{"formula": "PbMgBr2I2", "sg": "Pmm2, #25", "xc": "MACE-MPA-0+D3(BJ) (machine-learned potential)", "remark": "doubtful: it relaxed to a cell whose proportions differ from the given one's by over 8%", "min. optical phonon freq. at Γ (imag. as negative) [cm^-1]": -30.62}